Calculated properties

crystal & symmetry & case & method & remark & formation energy [eV] \\
\hline
trigonal AlGaAs$_{2}$ & P3m1 & neutral As vacancy (V$_{As}$) (site 2 of 6), 36 atoms per supercell, pure elements as reference & r2SCAN & doubtful & 4.51 \\